Simulation summary

With transition-state theory with Eckart tunneling on ωB97M-V//ωB97X-D3(BJ), we obtain for the gas-phase reaction CoCp(CO)2 + SiF(OSiH3)3 → CoF(CO)2 + Si(OSiH3)3(cyclo[CHCHCHCHCH]) (second reactant: a molecular model of a fluoride; surface modeled: silica) (remark: not checked against measurements; another of the model's groups binds in the highest saddle, which may lie too low; needs a change of spin, so may be far slower; another path, which needs no crossing of spins, may set the rate) a base-10 logarithm of the bimolecular rate constant in cm³ molecule⁻¹ s⁻¹ for the triplet path at 100 °C in the high-pressure limit of -36.9, a base-10 logarithm of the bimolecular rate constant in cm³ molecule⁻¹ s⁻¹ for the triplet path at 200 °C in the high-pressure limit of -31.9, a base-10 logarithm of the bimolecular rate constant in cm³ molecule⁻¹ s⁻¹ for the triplet path at 300 °C in the high-pressure limit of -29.1 and a base-10 logarithm of the bimolecular rate constant in cm³ molecule⁻¹ s⁻¹ for the triplet path at 400 °C in the high-pressure limit of -27.1.

With LC-ωPBE-D3(BJ)/SMD//B3LYP-D4, we obtain for Si-O bond breaking by H2PO4⁻ in the water-solvated Si(CH3)2(OH)-OSiH3 cluster model of a low-permittivity organosilicate (microsolvated by 3 extra waters, 1 mol/L etchant, direct reaction without forming an adduct, not the most favorable path found) (remark: this method missed its lab check) an activation free energy at 25 °C (largest rise from the reactants or any earlier minimum) of 100.8 kJ mol⁻¹.

With r2SCAN+rVV10, we obtain for the band of the twist of NH2 bonded to Hf and Si (mixed with the wag of NH2 bonded to Hf and Si; the higher in wavenumber of 2 such; one mode per cell) at the reacting site before the step N-HfCl2(NH2)* + NH3 → N-HfCl(NH2)2* + HCl (earlier: HfCl4 binds at N-H and loses Cl as HCl, then NH3 replaces the grafted group's Cl with NH2, releasing HCl) on β-phase Si3N4 (0001) surface with areal densities of 6.0 NH2/nm² and 6.0 NH/nm² (A_cell = 1.5 nm²) a participation of the named motion in the band of 68 %.

With RPBE on rescaled r2SCAN geometries, we obtain for argon trapped by the nitrogen vacancy in MoN (molybdenum mononitride) (Pnma) (Ar coordinated by 6 Mo and 8 N, vacancy formation energy included, Ar referenced to Ar gas and removed N to elemental N) (remark: not checked against measurements; the defect's cell may have distorted, which slightly raises its energy) a solution energy E_sol excluding zero-point energy of 10.69 eV and a dissolution energy with r2SCAN zero-point correction of 10.74 eV.